DFT results

Task: estimate the BEEF-vdW result for K2SnHfSe4 (Cmmm) (P2/m order with 62% unlike pairs) (remark: doubtful: it includes the strain energy of another functional's geometry).
Answer: energy relative to the P2/m order with 46% unlike pairs 244.1 meV/atom

Q: What does DFT-PBEsol give for MgSr$_{2}$BaTe$_{4}$ (#65) (ordered, space group P2/m, 62% unlike pairs)?
A: The energy relative to the P2/m order with 46% unlike pairs is -39.15 meV/atom.